Computed values

Calculations on FePd2Ni6 (space group C2/m) with HSE06 yield a theoretical band gap of 0.00 eV.

Calculations on YAlN<sub>2</sub>(010) (space group Pna2<sub>1</sub>) (3.5 Å film) with sX-LDA yield a theoretical band gap of 2.13 eV.

With LDA, we obtain for the (010) surface of Mg2CdHgSe4 (space group Cm) (6.4 Å film) a theoretical band gap of 1.66 eV.

Calculations on BaCa<sub>3</sub>Zn<sub>2</sub>N<sub>2</sub>Sb<sub>2</sub> (space group Pm) with r2SCAN yield a theoretical band gap of 0.50 eV.

Calculations on NbRhCuIn(110) (space group F-43m) (11.1 Å film) with HISS yield a theoretical band gap of 0.00 eV.

Calculations on a (001) film of Ag4SnSe5 (about 8 Å thick, with Ti for the outermost Sn) with PBEsol yield a theoretical band gap of 0.00 eV.

With HSE06, we obtain for Ti2Nb2MoNi (space group P4mm) a theoretical band gap of 0.00 eV.

With HSE06, we obtain for Ag<sub>2</sub>H<sub>2</sub>F<sub>5</sub> (space group Immm) a theoretical band gap of 0.00 eV.

With HISS, we obtain for the (110) surface of Cu2CdSiS2Se2 (space group Fmm2) (8.3 Å film) a theoretical band gap of 1.47 eV.

Calculations on CsRbK<sub>2</sub>Pt<sub>2</sub>Te<sub>4</sub> (space group C2) with HISS yield a theoretical band gap of 1.97 eV.

Calculations on AuCu<sub>5</sub>(10-10) (space group P-62m) (3.9 Å film) with r2SCAN+SOC yield a theoretical band gap of 0.00 eV.

Calculations on Sc<sub>2</sub>GaAlN<sub>4</sub> (space group P1) with HSE06 yield a theoretical band gap of 2.15 eV.

Calculations on Au<sub>3</sub>GaSn(010) (space group P2<sub>1</sub>/m) (6.3 Å film) with PBEsol yield a theoretical band gap of 0.00 eV.

With HSE06, we obtain for Zn<sub>3</sub>STe<sub>2</sub>(010) (space group Imm2) (12.4 Å film) a theoretical band gap of 2.31 eV.

With r2SCAN+D3(BJ), we obtain for BSe (space group R3m) a theoretical band gap of 2.07 eV.

With HSE06, we obtain for In<sub>3</sub>Al<sub>2</sub>P<sub>3</sub>Sb<sub>2</sub>(11-20) (space group R3m) (6.3 Å film) a theoretical band gap of 0.94 eV.

Calculations on the (11-20) surface of LaYCu2O4 (space group P-3m1) (3.7 Å film) with HSE06 yield a theoretical band gap of 3.74 eV.

With PBEsol, we obtain for ZrNiSi<sub>2</sub>(001) (space group Cmcm) (7.6 Å film) a theoretical band gap of 0.00 eV.

Calculations on a 2D form of MgSn<sub>3</sub>O<sub>4</sub> (space group I4mm) (2 layers) with r2SCAN yield a theoretical band gap of 0.00 eV.

Calculations on Hf<sub>6</sub>Re<sub>2</sub>WPt<sub>3</sub> (space group Cmmm) with HSE06 yield a theoretical band gap of 0.00 eV.

With HSE06, we obtain for CaAs2 (space group P21/m) a theoretical band gap of 0.00 eV.

Calculations on Ca<sub>3</sub>SnPb<sub>2</sub>Hg<sub>3</sub>O<sub>6</sub>Cl<sub>6</sub> (space group Cm) with HSE12s yield a theoretical band gap of 3.28 eV.

With MVS, we obtain for PuCl<sub>3</sub>(0001) (space group P6<sub>3</sub>/m) (6.2 Å film) (remark: doubtful) a theoretical band gap of 0.00 eV.

With r2SCAN+D3(BJ)+SOC, we obtain for Ba<sub>2</sub>InO<sub>3</sub>Br (space group P4/nmm) a theoretical band gap of 2.56 eV.